DFT results

MnGa3Nb11WO36 [P1] by r²SCAN -> bulk elastic modulus 85 GPa
Rb3TlCu2Nb2O2Te6 [P21] by r²SCAN -> volume per atom 33.7 A^3/atom
lanthanum yttrium oxide La7YO12 [C2/c] by HSE06 -> theoretical band gap E_g 4.78 eV
Zn5AlV5O17(CO4) [P1] by r2SCANh -> volume per atom 11.3 A^3/atom